DFT results

With optB88-vdW//r2SCAN+rVV10, we obtain for the reaction HfCl4 → HfCl3* + Cl* at a full inhibitor layer of p-toluidine (bound by toluidine → C7H8N* + ½ H2; 2.0 per nm²) on bare W(110) (1.48 nm² cell) (remark: not checked against measurements) a reaction energy (from the separated reactants to the adsorbed products) of -0.63 eV.
Calculations on the reaction H* + H* → H2(g) (recombinative desorption) with one atom from each of two neighbouring top atoms that aren't dimerised (GeH-H and GeH-H) on H-covered Si(001)-2×1, with its top layer of Ge (2.36 nm² cell) with r2SCAN+rVV10 (remark: not checked against measurements) yield a reaction energy (to the separated products) of -0.06 eV, a reaction energy (to the adsorbed products, before desorption) of -0.09 eV and a desorption energy of the gaseous product of 0.03 eV.
Calculations on the reaction AlH(N(CH3)2)2* → AlH(N(CH3)2)* + N(CH3)2* on Al/Co-terminated CoAl(110) with r2SCAN+rVV10//rev-vdW-DF2 (remark: this method puts whole depositions too far uphill; the slab's lower magnetic state isn't used) yield a reaction energy (each species adsorbed separately) of 0.03 eV.
Calculations on the SiCl₂N(CH₃)₂* → N(CH₃)₂* + SiCl₂* step on the Si-terminated PtSi(011) surface, indexed with b < a < c with r2SCAN+rVV10//rev-vdW-DF2 (remark: not checked against measurements) yield a reaction energy (each species adsorbed separately) of 0.22 eV.
Calculations on the etch step (*Si)2SiF2 + F2(g) → (*Si)SiF3 + *SiF (F2 breaking the Si-Si back bond; once the site has reacted with 1 F2) on Si(100)(2×1)-F, one F atop each dimer atom (1.18 nm² cell) with ωB97M-V//r2SCAN+rVV10 (remark: not checked against measurements) yield a reaction energy (from the separated reactants to the product) of -7.68 eV and a reaction energy (from the separated reactants to the product, at the best site found) of -8.00 eV.
Calculations on the reaction H2* → 2 H* on Mo(110) precovered with 1.1 PhEt per nm² (1.75 nm² cell, PhEt: ethylbenzene) with optB88-vdW//rev-vdW-DF2 (remark: not checked against measurements; it may split as it lands) yield a reaction energy (each species adsorbed separately) of -0.99 eV.
With optB88-vdW//rev-vdW-DF2, we obtain for dissociation of adsorbed SiBr₃Cl into SiBr₂Cl* and Br* on Si-terminated NbSi₂(101̄2) (remark: not checked against measurements) a reaction energy (each species adsorbed separately) of -1.35 eV.
With r2SCAN+rVV10//rev-vdW-DF2, we obtain for the breakup of surface-bound H₂O into surface-bound OH and H fragments on (021)-oriented, Si-terminated C49 TiSi₂ (crystal axes chosen so that a < c < b) (remark: not checked against measurements) a reaction energy (each species adsorbed separately) of -1.53 eV.
Calculations on conversion of surface-bound cyclo[C(CHC)CH(O)CHCHCHCH] to cyclo[C(CHC)CH(O)CHCCHCH] by O adatoms, with OH* as co-product, on Ru(101̄1) with rev-vdW-DF2 (remark: not checked against measurements) yield a reaction energy (each species adsorbed separately) of 0.53 eV.
With RPBE//rev-vdW-DF2, we obtain for CH₃NH(a) → CH₃(a) + NH(a) at the Si-terminated Mo₃Si(110) surface (remark: not checked against measurements) a reaction energy (each species adsorbed separately) of -0.16 eV.
Calculations on the reaction AlH3I* + TiI3* → TiHI3* + AlH2I* on Al-terminated Al3Ti(110) with r2SCAN+rVV10//rev-vdW-DF2 (remark: this method puts whole depositions too far uphill) yield a reaction energy (each species adsorbed separately) of -0.30 eV.
With HSE06-D3(BJ)//r2SCAN+rVV10, we obtain for the reaction Hf(NMe2)4 → Hf(NMe2)3* + NMe2* (Hf(NMe2)4 = tetrakis(dimethylamido)hafnium) on amorphous MoO₃ with 4.1 × 10¹⁴ OH/cm² (model of Mo native oxide) (1.46 nm² cell) (remark: not checked against measurements; one patch of a glass that a learned potential made) a reaction energy (from the separated reactants to the adsorbed products) of -2.95 eV.